When K2FeGeO4 (space group I-4) is calculated with r2SCAN+U, the effective mass of electrons in the (001) plane is 0.44 m_0 and the electron effective mass along c is 0.46 m_0.

When KLi2Bi3S6 (space group C2/m) is calculated with r²SCAN, the electron effective mass along b is 0.21 m_0, the effective electron mass at 24° to the [101] direction is 0.26 m_0 and the effective electron mass at 15° to the [10−1] direction is 2.2 m_0.

When C14H16NiO2P2Se4 (space group P-1) is calculated with r2SCAN+rVV10, the electron effective mass along [100] is 1.2 m_0 and the effective electron mass at 15° to the [01−1] direction is 25 m_0.

We ran r2SCAN+rVV10 on Nd3N2SeBr (space group Pnma) and found that its electron effective mass along b is 0.42 m_0, its electron effective mass along c is 6.0 m_0 and its electron effective mass along [100] is 6.9 m_0.

We ran r²SCAN on MgInF5 (space group C2/c) and found that its effective electron mass at 3° to the c direction is 0.54 m_0, its electron effective mass along b is 0.61 m_0 and its conduction-band effective mass 3° off the bc-plane normal is 0.63 m_0.

When CoCrCl6 (cobalt chromium chloride) (space group C2) is calculated with r2SCAN+U+rVV10, the effective electron mass at 7° to the [101] direction is 2.7 m_0, the electron effective mass along b is 6.9 m_0 and the effective electron mass at 9° to the [10−1] direction is 23 m_0.

We ran r²SCAN on SrCaLaBiO6 (space group P-4n2) and found that its effective mass of electrons in the (001) plane is 0.71 m_0 and its electron effective mass along c is 0.50 m_0.

When Ti3O3N2 (space group Cmcm) is calculated with r²SCAN, the electron effective mass along [100] is 0.50 m_0, the electron effective mass along c is 2.8 m_0 and the electron effective mass along b is 3.7 m_0.

When PaTl3Po4 (space group Cmmm) is calculated with r2SCAN+rVV10, the electron effective mass along c is 5.1 m_0, the electron effective mass along [100] is 6.8 m_0 and the electron effective mass along b is 28 m_0.

We ran r2SCAN+rVV10 on Rb2GaBS4 (space group Fddd) and found that its electron effective mass along [100] is 0.48 m_0, its electron effective mass along b is 0.76 m_0 and its electron effective mass along c is 1.8 m_0.

When Na2CaCdSb2 (sodium calcium cadmium antimonide) (space group Pmc2_1) is calculated with r2SCAN+rVV10, the electron effective mass along [100] is 0.13 m_0, the electron effective mass along c is 0.17 m_0 and the electron effective mass along b is 0.25 m_0.

When KNaIrF6 (potassium sodium iridium fluoride) (space group P312) is calculated with r²SCAN, the effective mass of electrons in the (001) plane is 23 m_0 and the electron effective mass along c is 22 m_0.

We ran r²SCAN on K3BiPu2O9 (potassium bismuth plutonium oxide) (space group Cm) and found that its electron effective mass along b is 5.0 m_0 and its electron effective mass along [100] is 15 m_0.

We ran r²SCAN on Ag5BiF8 (space group I-4m2) and found that its effective mass of electrons in the (001) plane is 1.2 m_0 and its electron effective mass along c is 3.8 m_0.

When Zn2GeF8 (space group C2/m) is calculated with r²SCAN, the electron effective mass along a direction 15° from [100] is 0.45 m_0, the electron effective mass along b is 0.48 m_0 and the electron effective mass at 15° from the normal to the ab plane is 0.54 m_0.

We ran r2SCAN+rVV10 on C22H32S4 (space group P-1) and found that its electron effective mass at 13° from the normal to the ac plane is 2.3 m_0 and its electron effective mass along a direction 12° from [100] is 5.3 m_0.

We ran r2SCAN+rVV10 on C19H20O4 (space group P1) and found that its electron effective mass along a direction 2° from [100] is 14 m_0 and its electron effective mass at 11° from the normal to the ab plane is 41 m_0.

When Ca2PoI2 (space group P-3m1) is calculated with r2SCAN+rVV10, the effective mass of electrons in the (001) plane is 0.45 m_0 and the electron effective mass along c is 0.84 m_0.

We ran r2SCAN+U+rVV10 on manganese(III) chloride (MnCl3) (space group P-1) and found that its effective electron mass at 4° to the [111] direction is 3.4 m_0 and its effective electron mass at 20° to the [11−1] direction is 5.3 m_0.

We ran r2SCAN+U+rVV10 on Tl2VCl5 (thallium vanadium chloride) (space group P4/mmm) and found that its effective mass of electrons in the (001) plane is 10 m_0 and its electron effective mass along c is 20 m_0.

When C10H15Cl2N3Zn (space group P-1) is calculated with r2SCAN+rVV10, the effective electron mass at 23° to the [111] direction is 3.8 m_0, the effective electron mass at 10° to the [1−1−1] direction is 6.9 m_0 and the effective electron mass at 17° to the [1−11] direction is 20 m_0.

We ran r2SCAN+rVV10 on C12H26Cl2N6O12Pd (space group P-1) and found that its effective electron mass at 2° to the [01−1] direction is 11 m_0.

We ran r²SCAN on lead pyroarsenate (Pb2As2O7) (space group C2/m) and found that its electron effective mass along a direction 11° from [100] is 0.34 m_0, its electron effective mass along b is 0.64 m_0 and its electron effective mass at 11° from the normal to the ab plane is 0.71 m_0.

We ran r2SCAN+rVV10 on C22H22MnN8O6S2 (space group P-1) and found that its electron effective mass along [100] is 5.0 m_0 and its electron effective mass at 6° from the normal to the ab plane is 26 m_0.

We ran r2SCAN+rVV10 on Tl4BiCl7 (thallium bismuth chloride) (space group C2/m) and found that its electron effective mass along b is 0.10 m_0.

We ran r2SCAN+rVV10 on C12H11Br2NO4 (space group P-1) and found that its effective electron mass at 9° to the c direction is 3.6 m_0 and its conduction-band effective mass 11° off the bc-plane normal is 14 m_0.

When Na3LiPu3S8 (sodium lithium plutonium sulfide) (space group R-3m) is calculated with r²SCAN, the effective mass of electrons in the (001) plane is 16 m_0.

We ran r2SCAN+rVV10 on ordered Mg0.5Hg0.5Se (space group Cm) and found that its electron effective mass along b is 0.12 m_0, its effective electron mass at 10° to the c direction is 0.14 m_0 and its conduction-band effective mass 10° off the bc-plane normal is 0.15 m_0.

When AgSb3S5 (space group C2/m) is calculated with r²SCAN, the electron effective mass along b is 0.17 m_0, the me* (⊥ bc) is 0.31 m_0 and the electron effective mass along c is 1.8 m_0.

When CsY2Ag3S5 (cesium yttrium silver sulfide) (space group Cmcm) is calculated with r²SCAN, the electron effective mass along b is 0.24 m_0, the electron effective mass along [100] is 0.33 m_0 and the electron effective mass along c is 0.42 m_0.

When LiScCl4 (lithium scandium chloride) (space group P2/m) is calculated with r2SCAN+rVV10, the electron effective mass along b is 0.66 m_0.

We ran r2SCAN+rVV10 on CaSn4Te5 (calcium tin telluride) (space group Immm) and found that its electron effective mass along b is 0.056 m_0, its electron effective mass along [100] is 0.45 m_0 and its electron effective mass along c is 0.95 m_0.